DFT results

## K₂PbUBr₈ (space group P2/m)
r2SCAN+U results
opposite-spin valence band edge below the VBM: 0.06 eV
opposite-spin conduction band edge above the CBM: 1.11 eV

## Ni₂PdTe₄ (space group Fd3̄m)
r2SCAN meta-GGA results
normalized volume derivative of the magnetic moment, (V/M)(dM/dV): 4.19
bulk modulus: 82.0 GPa

## MgUI₆ (space group P3̄1m)
r2SCAN+rVV10 results
E above hull: 18 meV/atom
E_coh: 3.17 eV per atom
crystallographic density Dx: 5.14 g/cm3
ΔEf with SOC: -1.089 eV per atom

## Ca₃AuO (space group Pm3̄m)
r2SCAN meta-GGA results
ε2^inter(0.5 eV): 69
ε2^inter(0.75 eV): 20
ε2^inter(1 eV): 8.8
ε2^inter(1.25 eV): 4.9
ε2^inter(1.5 eV): 2.9
ε2^inter(2 eV): 1.0

## Ca₃Pd₂In₃ (space group P6̄2m)
r2SCAN meta-GGA results
Pd quadrupolar coupling magnitude: 187 MHz
highest NQR transition frequency for Pd: 56.2 MHz
In-site Vzz: 10.7 ×10²¹ V/m²
(Vxx − Vyy)/Vzz at the In site: 0.93
In quadrupolar coupling magnitude: 200 MHz
highest NQR transition frequency for In: 30.9 MHz

## RuRhP (space group Pnma)
r2SCAN meta-GGA results
real part of the relative permittivity at 633 nm: 6.1
imaginary part of the dielectric function at 633 nm: 16

## Li₂Fe₃(P₂O₇)₂ (space group P2₁/c)
r2SCAN+U results
shortest P–O distance: 1.51 Å
shortest Li–O distance: 1.99 Å
shortest Fe–O distance: 2.05 Å

## Y₄NiZn₃ (space group P4/mmm)
r2SCAN meta-GGA results
real part of the relative permittivity at 633 nm: 0.51
imaginary part of the dielectric function at 633 nm: 14

## Pb₃GeO₅ (space group P2₁)
r2SCAN meta-GGA results
germanium 4p occupation number per atom: 1.0
occupied Ge 4p band centre relative to the VBM: -4.09 eV
oxygen 2p occupation number per atom: 5.0
occupied O 2p band centre relative to the VBM: -2.54 eV

## SrMg₆In₄ (space group P6̄m2)
r2SCAN meta-GGA results
unscreened intraband plasma energy: 4.04 eV
lowest unscreened intraband plasma energy over electric-field directions: 3.86 eV
first (lowest) plasmon energy: 11.24 eV
plasmonic quality factor −ε1/ε2 at 633 nm: 0.34
solar absorptance of an opaque sample: 30 %
daylight transmission at 10 nm thickness: 14 %

## Pd₂Pt₈Cu (space group C2/m)
r2SCAN meta-GGA results
unscreened intraband plasma energy: 4.76 eV
lowest unscreened intraband plasma energy over electric-field directions: 3.57 eV
plasmonic quality factor −ε1/ε2 at 633 nm: 0.97
solar absorptance of an opaque sample: 22 %
daylight transmission at 10 nm thickness: 18 %
width of the hyperbolic region: 0.00 eV

## ZrRhGa₅ (space group P4/mmm)
r2SCAN meta-GGA results
Bader partial charge averaged over Zr sites: 1.35 e
Bader partial charge averaged over Rh sites: -1.05 e
Bader partial charge averaged over Ga sites: -0.06 e

## YAu₂Si₂ (space group I4/mmm)
r2SCAN meta-GGA results
remark: metallic, and in good metals electrons carry most of the heat
electronic thermal conductivity κe at 300 K estimated using the Wiedemann-Franz law: 41 W/m-K
ratio of bulk to shear moduli (K/G): 2.60
longitudinal wave velocity: 4.44 km s⁻¹
S-wave velocity VS: 2.24 km s⁻¹
vm: 2.51 km s⁻¹
ΘD: 283 K
glass limit of κ_lat: 0.71 W/m-K

## AgBiSF₂ (space group Cmcm)
r2SCAN meta-GGA results
remark: elastically unstable
crystallographic density Dx: 6.52 g/cm3

## C₃H₆N₄O₅ (space group P2₁/c)
r2SCAN+rVV10 results
E above hull: 612 meV/atom
E_coh: 4.13 eV per atom
crystallographic density Dx: 1.88 g/cm3

## MgZr2Ir5B2 (space group P4/mbm)
r2SCAN meta-GGA results
Bader partial charge averaged over Mg sites: 1.61 e
Bader partial charge averaged over Zr sites: 1.84 e
Bader partial charge averaged over Ir sites: -1.09 e
Bader partial charge averaged over B sites: 0.06 e